| Formula | System | Method | Remark | ICOHP before modification, averaged over the intact back bonds between Ti and lifted surface O bound to 2 added H [eV] | Mean ICOHP of unbroken O–Ti backbonds after surface modification (lifted surface O bound to 2 added H) [eV] |
|---|---|---|---|---|---|
| HCl-adsorbed anatase TiO2(001) (5.5 HCl/nm², initially bare) | simulation cell with a 1.28 nm² cross-section parallel to the surface | r2SCAN+rVV10 | a rebuilt layer, which a real surface needn't reach; from a provisional projection; the starting surface has a lower form | -7.91 | -2.93 |